Calculated properties

Compound, Space group, Case, Method, Remark, Result
orthorhombic MgZr2N3, "Pnma, No. 62", "substitutional Cu on the Mg site (Cu_Mg), on 1 of 8 sublattice sites", r²SCAN+rVV10, doubtful: it includes the strain energy of another functional's geometry, substitution energy E_sub 3.07 eV
orthorhombic PtPd14Bi, "Amm2, No. 38", "neutral vacant Pd site (Va_Pd) (site 5 of 7), 32-atom host supercell, chemical potentials taken from the elemental phases", PBEsol, -, E_f 1.53 eV
monoclinic Y4Ge7, "P21, No. 4", "neutral vacant Ge site (Va_Ge) (site 4 of 4), supercell of 44 atoms, under yttrium-rich conditions", SOGGA, doubtful: it includes the strain energy of another functional's geometry, E_f -0.56 eV
tetragonal Nb9Pd26Ge, "I4/mmm, No. 139", -, r²SCAN-L, -, electronic density of states near the Fermi level (within about 0.4 eV) 0.516 states/eV per atom
trigonal NaLi2LaP2(11-20) surface, "P-3m1, No. 164", film 10.7 angstroms in thickness, HSE12, -, calculated E_gap 1.77 eV
orthorhombic BaZrO3, "Imma, No. 74", "substitutional K on the Ba site (K_Ba), on 1 of 8 sublattice sites", PET-OMat-S (machine-learned potential), doubtful, substitution energy E_sub 3.39 eV
monoclinic HfPt4In, "P21/m, No. 11", "neutral Ar in an interstitial position (Ar_i), 24-atom simulation cell", PBEsol, -, electronic density of states near the Fermi level (within about 0.4 eV) 0.327 states/eV per atom
CrP2, C2/m, "(100) surface, 14.1 Å film", HSE06, -, calculated E_gap 0.00 eV
Pd3Cu7, P-1, "Zn substituting for Pd (next to 12 Cu), 1 in 9", HSE06, -, electronic density of states near the Fermi level (within about 0.4 eV) 0.220 states/eV per atom
Al2SeSTe, Cc, -, HSE06, -, calculated E_gap 3.45 eV
Ti2MoC2Si, P-6m2, "neutral Ti interstitial, 48-atom cell, from the pure elements", MACE-MPA-0 (machine-learned potential), -, E_f 0.43 eV
tetragonal Pd3Te(110) surface, "I-4, No. 82", film 14.4 angstroms in thickness, HSE03, -, workfunction 4.64 eV
anticotunnite Mg2Si(010) surface, -, film 8.3 angstroms in thickness, r2SCAN, -, electronic density of states near the Fermi level (within about 0.2 eV) 0.060 states/eV per atom
monoclinic BaGeAs2O8, "C2/m, No. 12", "neutral vacant As site (Va_As), 36-atom host supercell, chemical potentials taken from the elemental phases", HSE06, doubtful: two programs disagree under PBEsol, E_f 9.47 eV
BaCo2B2, I4/mmm, "(101) surface, 13.7 Å film", LDA, doubtful: it includes the strain energy of another functional's geometry, surface formation energy 1.88 J m-2
tetragonal BaRh2SnAs, "I4mm, No. 107", "substitutional Sb on the As site (Sb_As), on 1 of 5 sublattice sites", BEEF-vdW, -, electronic density of states near the Fermi level (within about 0.4 eV) 0.543 states/eV per atom